methylated amorphous SiO₂ as a model for SiOCH, with 2.8 Si–CH₃ nm⁻² and 1.4 OH nm⁻², reaction O-H* + SiH4 → O-SiH3* + H2, 1.45 nm² cell, gas at 10 Pa
functional: transition-state theory on r2SCAN+rVV10
remark: not checked against measurements; one patch of a glass that a learned potential made; the slab may have a lower form
log10 of the prefactor of desorption of the gaseous product in s⁻¹ at 250 °C: 11.9
log10 k in s⁻¹ for the product desorption step at 250 °C: 12.4

reaction RhCl* + H* → Rh* + HCl* on Rh(111)
functional: RPBE//rev-vdW-DF2
remark: this method puts whole depositions too far uphill
reaction energy at infinite separation of the adsorbed species: 1.36 eV

amorphous GaZnO_x (Ga/Zn = 2/1), O atom (neighbours Ga at 1.80 Å (which has 4 O), Zn at 1.89 Å (4 O), Zn at 1.93 Å (4 O); 3.23 Å from the defect) at interstitial H (charge -1; as H on metal; nearest metals Ga at 1.6 Å, Ga at 2.1 Å, Ga at 2.9 Å, Zn at 3.1 Å and Zn at 3.2 Å)
functional: HSE06 ΔSCF on r2SCAN geometries
remark: not checked against measurements; a learned potential made the glass; usually not the lowest form at this charge; includes a lasting rearrangement of the glass; without the cell's charged background, about 0.2 eV higher per unit of positive charge
ΔE_B(O 1s) with respect to the pristine-film O average: -0.89 eV

Ruddlesden–Popper (RP) compound Sr₄Ti₃O₁₀, (001) film at +3% biaxial strain, space group Aea2, the ideal Ruddlesden-Popper cell's axes a ≤ b
functional: DFT-LDA
remark: the same calculation in PBEsol on the r2SCAN+rVV10 structure missed its lab check; the Ruddlesden-Popper cell can't hold tilts that may lower it
high-frequency dielectric constant along a: 5.29
b-axis optical permittivity: 5.29
optical permittivity ε_∞ along c: 5.40

monoclinic Ga₂O₃, pair made of a nitrogen-on-oxygen substitution and hydrogen in an interstitial position (N_O–Hᵢ), in its lowest form at each charge
functional: HSE06 hybrid DFT
remark: the pair may not be bound; not checked against measurements
ε(+2/0) − E_VBM at ΔV/V = -1.5% (hydrostatic): 1.159 eV
ε(+2/0) − E_VBM at ΔV/V = +1.5% (hydrostatic): 1.205 eV
defect level E(+2/0) − E_v, (001) biaxial strain of +2%: 1.284 eV
defect level E(+2/0) − E_v, uniaxially stressed along [100] to -1% strain: 1.122 eV
defect level E(+2/0) − E_v, uniaxially stressed along [100] to +1% strain: 1.239 eV

Al(111) clean surface, reaction Cl* + SiMe3* → SiMe3Cl (ligand's removal by a reducing agent's fragment; following SiMe3Cl → SiMe3* + Cl*; the grafted Si is bonded to one Al of the surface), 1.10 nm² cell
functional: transition-state theory on rev-vdW-DF2//r2SCAN+rVV10
remark: not checked against measurements
log k (base 10, s⁻¹), 100 °C: -4.5
log k (base 10, s⁻¹), 200 °C: -1.0
log k (base 10, s⁻¹), 300 °C: 1.3
log k (base 10, s⁻¹), 400 °C: 2.9

gaseous MoCl4Br⁻, anion of: bromotetrachloromolybdenum
functional: ωB97M-V//ωB97X-D3(BJ)
2S+1 (ground state): 3

interstitial Cu in amorphous Hf₂Si₂O₅N₂, Fermi level at mid-gap
functional: HSE06 on r2SCAN geometries
remark: not checked against measurements; a learned potential made the glass
minimum-energy charge state q: 1 e

layered hexagonal GaN doped with 16.7 cat% Yb, held flat, stress-free, one quasi-random Ga40Yb8N48 cell
functional: HSE06 on r2SCAN+rVV10 geometries
remark: not checked against measurements; 4f levels left out
ΔE_VBM with respect to the wurtzite phase (aligned at anion sites): 0.73 eV
conduction band minimum relative to that of the wurtzite phase, anion-aligned: -0.10 eV

hydrogen-passivated silicon (001) surface with 2×1 periodicity, reaction BCl3(g) + H* → BCl2* + HCl(g) (exchange with a surface group; the two bonds swap partners) at a surface Ge atom next to Ge, 2.36 nm² cell
functional: HSE06-D3(BJ)//r2SCAN+rVV10
remark: not checked against measurements
energy of adsorption before reaction, with negative values for bound states: -0.35 eV
energy change on going from the separated reactants to the separated products: 0.39 eV
energy change from separated reactants to products still adsorbed on the surface: 0.21 eV
desorption energy E_des (gaseous product): 0.18 eV

dissociative ionization of gaseous Ni(CO)₃(PF₃) by electron impact to give Ni(CO)₂(PF₃) + CO⁺ + 2 e⁻
functional: PBE0-D3(BJ)//ωB97X-D3(BJ)
remark: not checked against measurements
thermochemical threshold at 0 K: 15.26 eV

SiH2Cl adsorbed on Si/Ti-terminated Ti5Si3(0001)
functional: RPBE//rev-vdW-DF2
remark: the same calculation in rev-vdW-DF2 missed its lab check; the program warned about an electronic state
formation energy relative to SiH₄(g), HCl(g) and H₂(g): -2.21 eV

180° domain wall on the (112̄0) plane in wurtzite Al₀.₆₆₇Ga₀.₃₃₃N, the armchair inversion boundary, one random arrangement of 240 sites
functional: LDA on r2SCAN+rVV10 geometries
remark: not checked against measurements
domain wall formation energy (DWE): 339 mJ/m²
mean ΔE_DW,mig (flat wall, single step): 310 mJ/m²

Al3Zr (Pm-3m), Zr on Al's site
functional: r2SCAN meta-GGA
relaxation volume V_rel calculated with a supercell of 216 lattice sites: 11.7 Å^3
separation between the defect atom and its nearest Al neighbour: 2.88 angstrom
Bader charge of the Zr defect atom: 0.63 e

the reaction SiF3I* → SiF3* + I* on Si-terminated NiSi2(111)
functional: harmonic transition-state theory on optB88-vdW//rev-vdW-DF2
remark: the same calculation in rev-vdW-DF2 missed its lab check on barriers
log10 k_f(200 °C) in s⁻¹: 8.7
log10 k_f(300 °C) in s⁻¹: 9.3
log10 k_f(400 °C) in s⁻¹: 9.7
log10 of the reverse rate constant in s⁻¹ at 300 °C, per site at unit coverages: 0.1
base-10 logarithm of the reactive sticking coefficient at 300 °C: -3.5

gaseous MgCl(NMe2), name: chloro(dimethylamido)magnesium
functional: ωB97X-D3(BJ)
zero-point energy: 2.256 eV

Ru_Mo defect 4.1 Å beneath the Si-terminated (110) surface of Mo₃Si
functional: rev-vdW-DF2
Δz of Ru from the topmost clean-surface atoms (positive outward): -4.11 angstrom
shift of Ru from its lattice site: 0.03 angstrom
nearest-neighbor Ru–Mo distance: 2.45 angstrom
nearest-neighbor Ru–Si distance: 2.71 angstrom
Ru Bader charge: -0.56 e
Δr_max (host atoms): 0.02 angstrom

neutral Br atom interacting with a neutral Re atom in vacuum, lowest electronic state found, head-on collision, by centre-of-mass energy
functional: scalar-relativistic PBE0
remark: not checked against measurements
closest-approach distance at 300 eV: 0.923 angstrom
closest-approach distance at 1000 eV: 0.682 angstrom
closest-approach distance at 3000 eV: 0.505 angstrom

gas-phase reaction PH2(NCO) → PH + HNCO
functional: r2SCAN-D4//PBE0-D3(BJ)
remark: not checked against measurements; the products need a change of spin
Δ‡H at 298 K (one step): 253.6 kJ/mol

amorphous In-Ga-Zn oxide (In:Ga:Zn = 1:1:4), O atom (bonded to 1 Ga and 3 Zn at 1.85 to 2.01 Å), defect-free, quenched sample 2
functional: r2SCAN with semicore states
remark: such values missed their lab check; a learned potential made the glass
electric quadrupole coupling constant C_Q of the O-17 nucleus: 2.10 MHz

SiO₂ on Ge(001), interface 2
functional: TASK
remark: one small model of the interface; the same calculation in HSE06 missed its lab check
valence-band offset between Ge and amorphous SiO₂, positive when the Ge VBM is higher: 3.41 eV
conduction band offset, E_C(a-SiO₂) − E_C(Ge): 4.37 eV

reaction 3 NiCp2(g) + 2 SiCl4(g) + 7 H2(g) → Ni3Si2(s) + 6 CpH(g) + 8 HCl(g)
functional: optB88-vdW//rev-vdW-DF2
remark: this method missed its lab check, putting depositions too far uphill
reaction energy from total electronic energies: 1.22 eV
Gibbs free energy of reaction at 200 °C and 1 bar partial pressure of each gas: -0.36 eV
Gibbs free energy of reaction at 300 °C and 1 bar partial pressure of each gas: -0.78 eV
Gibbs free energy of reaction at 400 °C and 1 bar partial pressure of each gas: -1.16 eV

second intermediate in the aqueous cleavage of the Hf-O bond of Hf(OH)3-OSi(OH)3 (a cluster model of a silicate of Hf) by F⁻, 3 further explicit waters, etchant at 1 mol/L, a path on which the metal first binds the new group; at this point: with the bond whole and a new group other than water on the metal
functional: ωB97M-V/SMD//B3LYP-D4
Wiberg index of the scissile Hf–O bond to the leaving group: 0.25
partial charge on the central Hf from IAO population analysis: 1.74 e
IAO charge q(O) of the leaving atom: -0.87 e
Hf-F Wiberg bond order (new bond): 0.62

Ru(0001): cyclo[C(CH₂CH₃)CH₂CH₂CH₂CH]* → cyclo[C(CH₂CH₃)CH₂CH₂CHCH]* + H*
functional: r2SCAN+rVV10//rev-vdW-DF2
remark: the same calculation in rev-vdW-DF2 missed its lab check
activation energy from the adsorbed reactant: 0.23 eV
saddle-point energy with respect to the gaseous reactant: -1.72 eV

LaF₃ (0001) surface, ligand transfer F* + SiCl(CH3)3 → Cl* + SiF(CH3)3, which hands Cl to a top La atom (originally bonded to 9 F), 1.33 nm² cell
functional: HSE06-D3(BJ)//r2SCAN+rVV10
remark: r2SCAN+rVV10 missed its lab check on barriers
activation energy E_a, referenced to the adsorbed state: 0.74 eV
E_TS − E_separated reactants: 0.04 eV
E_TS − E_products(ads): 0.44 eV

InP, silver-on-indium substitution (AgIn), charge -2
functional: r2SCAN meta-GGA
isotropic on-site force constant of Ag: 4.3 eV/Å²

bare Cu(100), ordered monolayer of the amine C8H19N (R-NH2 → RNH2*, R = octyl), 5.26 molecules per nm², 2 per cell
functional: rev-vdW-DF2
remark: this kind of calculation missed its lab check
monolayer thickness (top atom of the uncoated surface to top atom of the molecules, excluding H): 11.7 angstrom

interstitial In inside the layer in free-standing monolayer InSe
functional: dielectric-dependent range-separated hybrid r2SCAN
remark: the same atoms are lower as another defect; such values missed their lab check
charge-state transition level (0/+1) referenced to the VBM: 1.95 eV
charge-state transition level (0/+1) under the CBM: 1.23 eV
vacuum-referenced (+1/0) charge transition level: -5.00 eV
charge-state transition level (−1/0) referenced to the VBM: 2.47 eV
charge-state transition level (−1/0) under the CBM: 0.71 eV
vacuum-referenced (0/-1) charge transition level: -4.47 eV

polar orthorhombic (Pca21) Hf0.5Zr0.5O2 with Sc on 6.25% of the cation sites, compensating vacancies on 1.56% of the O sites and uncompensated vacancies on 3.12% of the O sites, stress-free, one quasi-random Hf15Zr15Sc2O61 cell, uniform polarization reversal with oxygen crossing the cation planes, through Pbcm
functional: DFT-LDA
remark: not checked against measurements
ferroelectric switching barrier: 137.0 meV per formula unit
energy difference between the reversed and initial states at fixed dopant positions: 15.2 meV per formula unit
half of the polarisation reversal 2P_s along the c-axis: 65.9 μC/cm²

an isolated pair of neutral Ca and In atoms, lowest electronic state found, relative to the separate atoms
functional: scalar-relativistic Hartree-Fock
remark: not checked against measurements
pair potential V(r) at r = 0.25 Å: 10149.2 eV
pair potential V(r) at r = 0.3 Å: 6713.4 eV
pair potential V(r) at r = 0.35 Å: 4524.8 eV
pair potential V(r) at r = 0.4 Å: 3179.2 eV
pair potential V(r) at r = 0.45 Å: 2308.9 eV
pair potential V(r) at r = 0.5 Å: 1723.6 eV

gas-phase reaction TiF4(NMe3) → TiF4 + NMe3
functional: a collision-limit estimate on PBE0-D3(BJ)
remark: not checked against measurements
log10 of the upper limit to the high-pressure-limit rate constant (s⁻¹) at 200 °C: 9.0
log10 of the upper limit to the high-pressure-limit rate constant (s⁻¹) at 300 °C: 10.6
log10 of the upper limit to the high-pressure-limit rate constant (s⁻¹) at 400 °C: 11.7

Cl substituting for Al at the Σ5 (310)[001] symmetric tilt grain boundary in RuAl with the CsCl structure, substituting for Al 0.7 Å from the boundary plane, one solute atom per 0.84 nm²
functional: r2SCAN meta-GGA
remark: not checked against measurements
energy change on moving the solute from a substitutional site in bulk RuAl to the segregation site: -0.77 eV